## amorphous SiO2 with 4.1 OH per 100 Å² of surface, reaction [C4H9O3P]H* + Ru(EtCp)(dmpd) → [C4H9O3P]Ru(EtCp)* + Hdmpd (Ru(EtCp)(dmpd) = (2,4-dimethylpentadienyl)(ethylcyclopentadienyl)ruthenium) at a full inhibitor layer of butylphosphonic acid (bound by BuPO3H2 + OH* → PC4H10O3* + H2O; 3.4 per nm²), A = 1.45 nm² per cell
HSE06-D3(BJ)//r²SCAN+rVV10 results
remark: not checked against measurements; one patch of a glass that a learned potential made; the separated products may be too high; the slab has a lower form
reaction energy (from the separated reactants to the separated products): 1.17 eV

## unsupported (-101) nanosheet comprising 3 cationic layers of m-ZrO2 (P21/c), nothing adsorbed on either face
one-shot HSE06 on r²SCAN+rVV10 orbitals and geometries results
remark: not checked against measurements; the film left that phase as it relaxed, and what it became depends on the search
excess energy per surface area (mean of both faces, relative to the crystal): 1.175 J/m²
energy relative to the bulk monoclinic (P21/c) phase: 865.2 meV per cation